Calculated properties

Q: What does HSE06 on r²SCAN geometries give for a hydroxyl's H at interstitial H (charge +1) in indium zinc oxide (amorphous, 2 In per 1 Zn) (remark: such values missed their lab check, which had only other elements; a learned potential made the glass; some sites aren't minima in HSE06; some sites include a lasting rearrangement of the glass)?
A: The mean magnitude of the ²H quadrupolar coupling constant C_Q over 32 sites is 0.235 MHz, the unsigned quadrupolar coupling C_Q of the ²H nucleus, lowest value among 32 sites is 0.143 MHz, the upper end of the range of ²H C_Q magnitudes at 32 sites is 0.305 MHz, the spread (1 s.d.) in the absolute value of the nuclear quadrupole coupling constant C_Q of ²H among 32 sites is 0.041 MHz, the mean ²H abs(C_Q), 5 sites whose O is bonded to 2 In is 0.212 MHz and the ²H C_Q magnitude (mean of the 10 sites on O bonded to 2 In and 1 Zn) is 0.227 MHz.

Task: estimate the LAK on r²SCAN geometries result for a hydroxyl's H at interstitial H (charge -1; with two electrons trapped on metals) in amorphous In-Ga-Zn-O (In:Ga:Zn = 10:1:1) (remark: such values missed their lab check, which had only other elements; a learned potential made the glass; most sites may ionize in a larger cell; some sites aren't minima in HSE06; most sites include a lasting rearrangement of the glass; most sites are probably less stable than at charge +1).
Answer: mean magnitude of the ²H quadrupolar coupling constant C_Q over 30 sites 0.243 MHz, unsigned quadrupolar coupling C_Q of the ²H nucleus, lowest value among 30 sites 0.151 MHz, upper end of the range of ²H C_Q magnitudes at 30 sites 0.292 MHz, spread (1 s.d.) in the absolute value of the nuclear quadrupole coupling constant C_Q of ²H among 30 sites 0.036 MHz, mean ²H abs(C_Q), 7 sites whose O is bonded to 2 In 0.224 MHz and ²H C_Q magnitude (mean of the 3 sites on O bonded to 2 In and 1 Ga) 0.230 MHz

Task: estimate the r²SCAN result for a hydroxyl's H at an O vacancy holding two H (charge +2) in indium gallium oxide (amorphous, 1 In per 1 Ga) (remark: such values missed their lab check, which had only other elements; a learned potential made the glass; some sites aren't minima in HSE06).
Answer: mean magnitude of the ²H quadrupolar coupling constant C_Q over 8 sites 0.241 MHz, unsigned quadrupolar coupling C_Q of the ²H nucleus, lowest value among 8 sites 0.190 MHz, upper end of the range of ²H C_Q magnitudes at 8 sites 0.283 MHz and spread (1 s.d.) in the absolute value of the nuclear quadrupole coupling constant C_Q of ²H among 8 sites 0.034 MHz

Task: estimate the LAK on r²SCAN geometries result for an H on metal at an O vacancy holding one H (charge -1; with two electrons trapped on metals) in non-crystalline In<sub>2</sub>O<sub>3</sub> (remark: such values missed their lab check, which had only other elements; a learned potential made the glass; most sites may ionize in a larger cell; some sites aren't minima in HSE06; some sites include a lasting rearrangement of the glass; most sites are probably less stable than at charge +1).
Answer: mean magnitude of the ²H quadrupolar coupling constant C_Q over 9 sites 0.048 MHz, unsigned quadrupolar coupling C_Q of the ²H nucleus, lowest value among 9 sites 0.036 MHz, upper end of the range of ²H C_Q magnitudes at 9 sites 0.066 MHz, spread (1 s.d.) in the absolute value of the nuclear quadrupole coupling constant C_Q of ²H among 9 sites 0.011 MHz, mean abs(C_Q) of ²H over 4 sites coordinated by 1 In 0.052 MHz and mean abs(C_Q) of ²H over 4 sites coordinated by 2 In 0.046 MHz

Task: estimate the LAK on r²SCAN geometries result for a hydroxyl's H at interstitial H (charge +1) in indium zinc oxide (amorphous, 1 In per 1 Zn) (remark: such values missed their lab check, which had only other elements; a learned potential made the glass; some sites aren't minima in HSE06; some sites include a lasting rearrangement of the glass).
Answer: ²H C_Q magnitude (mean of the 6 sites on O bonded to 1 In and 2 Zn) 0.233 MHz and mean ²H abs(C_Q), 4 sites whose O is bonded to 3 Zn 0.198 MHz

Q: What does r²SCAN give for an H on metal at interstitial H (charge -1) in indium zinc oxide (amorphous, 1 In per 2 Zn) (remark: such values missed their lab check, which had only other elements; a learned potential made the glass; some sites may ionize in a larger cell; some sites aren't minima in HSE06; some sites include a lasting rearrangement of the glass; most sites probably have a lower form)?
A: The ²H quadrupole coupling constant magnitude C_Q averaged over the 6 sites where the ²H bonds to 1 In and 2 Zn is 0.051 MHz and the mean abs(C_Q) of ²H over 6 sites coordinated by 2 Zn is 0.052 MHz.